formula  case  functional  remark  result
nitrogen adatom layer on the aluminum-terminated Ni2Al3(10-11) surface  slab cell with a surface area of 1.21 nm²  r2SCAN+rVV10//rev-vdW-DF2  not checked against measurements  E_f per adsorbate at 0.8 nm⁻² (average, referenced to N2(g)) -2.39 eV; E_f per adsorbate at 2.5 nm⁻² (average, referenced to N2(g)) -2.32 eV; E_f per adsorbate at 4.1 nm⁻² (average, referenced to N2(g)) -2.22 eV; E_f per adsorbate at 12.4 nm⁻² (average, referenced to N2(g)) -1.52 eV
adlayer of CoCp on Co/Si-terminated CoSi2(110)  slab cell with a surface area of 1.62 nm²  r2SCAN+rVV10//rev-vdW-DF2  not checked against measurements; may be too high, as it was run without spin  mean reaction energy per adsorbate for forming the adlayer from Co(s), CH4(g) and H2(g), at 0.6 nm⁻² 4.88 eV; mean reaction energy per adsorbate for forming the adlayer from Co(s), CH4(g) and H2(g), at 1.2 nm⁻² 4.89 eV; mean reaction energy per adsorbate for forming the adlayer from Co(s), CH4(g) and H2(g), at 1.9 nm⁻² 4.91 eV; mean reaction energy per adsorbate for forming the adlayer from Co(s), CH4(g) and H2(g), at 2.5 nm⁻² 4.91 eV; mean reaction energy per adsorbate for forming the adlayer from Co(s), CH4(g) and H2(g), at 3.1 nm⁻² 5.36 eV; mean reaction energy per adsorbate for forming the adlayer from Co(s), CH4(g) and H2(g), at 3.7 nm⁻² 5.57 eV
MeCp adlayer on the Rh(100) surface  slab cell with a surface area of 1.82 nm²  r2SCAN+rVV10//rev-vdW-DF2  not checked against measurements  average formation energy per adsorbate at a coverage of 0.6 nm⁻², relative to gas-phase CH4 and H2 4.02 eV; average formation energy per adsorbate at a coverage of 1.1 nm⁻², relative to gas-phase CH4 and H2 4.05 eV; average formation energy per adsorbate at a coverage of 1.7 nm⁻², relative to gas-phase CH4 and H2 4.10 eV; average formation energy per adsorbate at a coverage of 2.2 nm⁻², relative to gas-phase CH4 and H2 4.13 eV; average formation energy per adsorbate at a coverage of 2.8 nm⁻², relative to gas-phase CH4 and H2 4.23 eV
N(CH3)2* on Al/Cu-terminated η2-CuAl(001) (b < c < a)  slab cell with a surface area of 1.23 nm²  optB88-vdW//rev-vdW-DF2  not checked against measurements  integral formation energy per adsorbate at 0.8 nm⁻² coverage, vs. CH4(g), NH3(g) and H2(g) 0.58 eV; integral formation energy per adsorbate at 1.6 nm⁻² coverage, vs. CH4(g), NH3(g) and H2(g) 0.57 eV; integral formation energy per adsorbate at 5.7 nm⁻² coverage, vs. CH4(g), NH3(g) and H2(g) 1.25 eV
chemisorbed atomic I adlayer on mixed Al/Cu-terminated θ-CuAl2(101)  slab cell with a surface area of 1.41 nm²  optB88-vdW//rev-vdW-DF2  not checked against measurements; the surface itself rearranges  E_f per adsorbate at 5.7 nm⁻² (average, referenced to I2(g)) -1.64 eV; E_f per adsorbate at 7.1 nm⁻² (average, referenced to I2(g)) -1.45 eV
an adlayer of CH3CH(CH2)CH3 on Al/Ru-terminated RuAl(110)  1.01 nm² cell  r2SCAN+rVV10//rev-vdW-DF2  not checked against measurements; the slab's lower magnetic state isn't used  average formation energy per adsorbate at a coverage of 1.0 nm⁻², relative to gas-phase CH4 and H2 1.90 eV; average formation energy per adsorbate at a coverage of 2.0 nm⁻², relative to gas-phase CH4 and H2 1.85 eV; average formation energy per adsorbate at a coverage of 3.0 nm⁻², relative to gas-phase CH4 and H2 1.91 eV; average formation energy per adsorbate at a coverage of 3.9 nm⁻², relative to gas-phase CH4 and H2 2.03 eV; average formation energy per adsorbate at a coverage of 4.9 nm⁻², relative to gas-phase CH4 and H2 2.52 eV